{"formula": "AuRu₂Y₅", "sg": "Fmmm, orthorhombic", "case": "V_Ru⁰ (site 1 of 2), calculated in a cell of 32 atoms", "xc": "MS1", "electronic DOS in a window of about ±0.4 eV centered on the Fermi energy [states/eV per atom]": 0.824}
{"formula": "CrHfN", "sg": "P4/nmm, tetragonal", "xc": "PBEsol+SOC", "electronic DOS in a window of about ±0.2 eV centered on the Fermi energy [states/eV per atom]": 0.532}
{"formula": "CuYbSb", "sg": "P6₃mc, hexagonal", "case": "(112̄0) facet, 4.5 Å thin film", "xc": "PBEsol", "remark": "doubtful", "valence band maximum below the vacuum level [eV]": 3.47}
{"formula": "hcp cobalt", "sg": "P6₃/mmc, hexagonal", "xc": "PBEsol", "remark": "doubtful", "net magnetic moment μ [μB per atom]": 1.55, "measured": "saturation moment per atom 1.7 μB (0 K)"}
{"formula": "HgLi₂Br₄", "sg": "I4̄2m, tetragonal", "case": "Hg_Li⁰, calculated in a cell of 35 atoms", "xc": "r²SCAN", "average outward displacement of the defect's nearest neighbors [Å]": 0.394, "max. displacement of host atoms [Å]": 0.412}
{"formula": "CrIr", "sg": "Cmmm", "case": "(100) surface, 5.7 Å film", "xc": "r²SCAN", "remark": "doubtful", "net magnetic moment μ [μB per atom]": 0.15}
{"formula": "TaCu₂LiSe₃S", "sg": "Cm, monoclinic", "xc": "PBEsol", "direction-averaged optical dielectric constant": 5.560, "n_∞ (orientational average)": 2.358}
{"formula": "Zn₂Rh₃Zr", "sg": "P3̄m1, trigonal", "case": "Hf_Zr, 1/6 substitution", "xc": "HSE06", "electronic DOS in a window of about ±0.4 eV centered on the Fermi energy [states/eV per atom]": 0.281}
{"formula": "CdSb₂", "sg": "P3̄m1, trigonal", "xc": "LDA", "remark": "doubtful", "mean magnitude of the group velocity on the Fermi surface [10⁵ m/s]": 7.867}
{"formula": "Ni₃PdCaB", "sg": "P6/mmm, hexagonal", "xc": "r²SCAN", "electronic DOS in a window of about ±0.4 eV centered on the Fermi energy [states/eV per atom]": 0.549}
{"formula": "SnCu₂S₂Se", "sg": "Cmc2₁, orthorhombic", "case": "(110) facet, 5.8 Å thin film", "xc": "HSE06", "valence band maximum below the vacuum level [eV]": 5.72}
{"formula": "Al₂Ni₂Sc", "sg": "P4/nmm, tetragonal", "case": "Ta_Sc, 1/8 substitution", "xc": "HSE06", "remark": "doubtful: it includes the strain energy of another functional's geometry", "substitution energy E_sub [eV]": 1.62}